Simulation summary

We ran GGA-PBE on ZrRuSi2 (Pmn21) and found that its N(E) within ~0.2 eV of E_F is 0.513 states/eV per atom.

We ran TPSS on AgAu2 (Immm) and found that its N(E) within ~0.2 eV of E_F is 0.257 states/eV per atom and its mean Fermi speed is 12.34 10⁵ m/s.

When GaAlO3 (Pm-3m) is calculated with r2SCAN+rVV10, the N(E) within ~0.2 eV of E_F is 0.353 states/eV per atom.

When an atomically thin sheet of HfSnSe2Te2 (ε_biax = -1.5% in plane) is calculated with GGA-PBE, the N(E) within ~0.2 eV of E_F is 0.256 states/eV per atom and the mean normal membrane stress (tension positive) is -1.015 N/m.

When Bi2RuFeO6 (Pmm2) (+1% biaxial strain in the (100) plane) is calculated with rev-vdW-DF2 (remark: doubtful), the N(E) within ~0.2 eV of E_F is 0.389 states/eV per atom, the DOS spin polarization near E_F is -60.34 %, the largest local spin magnetic moment μ_spin is 3.502 μ_B, the energy difference ΔE with respect to the unstrained lattice is 0.690 meV/atom and the mean biaxial stress (tension positive) is 0.998 GPa.

We ran GGA-PBEsol on MnFeCo2 (P2/m) (biaxial ε_∥ = +2.4%, (010) plane) (remark: doubtful) and found that its N(E) within ~0.2 eV of E_F is 1.151 states/eV per atom.

We ran r2SCAN+rVV10 on HfW2TiSi4 (Pmm2) (at 10 gigapascals) and found that its N(E) within ~0.2 eV of E_F is 0.349 states/eV per atom.

When V2CN (P4/mmm) (biaxial ε_∥ = -2.4%, (110) plane) is calculated with r2SCAN meta-GGA, the N(E) within ~0.2 eV of E_F is 0.612 states/eV per atom, the mean Fermi speed is 4.900 10⁵ m/s, the energy difference ΔE with respect to the unstrained lattice is 26.39 meV/atom and the mean biaxial stress (tension positive) is -21.09 GPa.

We ran GGA-PBE on Ti4CrC5 (R-3m) (remark: doubtful) and found that its N(E) within ~0.2 eV of E_F is 0.291 states/eV per atom and its DOS spin polarization near E_F is 10.12 %.

When InB3N2As2 (P3m1) is calculated with SCAN, the N(E) within ~0.2 eV of E_F is 0.107 states/eV per atom.

When PbSi2CGe2 (Cm) (in the unit cell of SnSi2CGe2) is calculated with r2SCAN meta-GGA (remark: doubtful), the N(E) within ~0.2 eV of E_F is 0.180 states/eV per atom.

When Ru2N (R-3m) is calculated with rSCAN, the N(E) within ~0.2 eV of E_F is 1.045 states/eV per atom and the mean Fermi speed is 4.373 10⁵ m/s.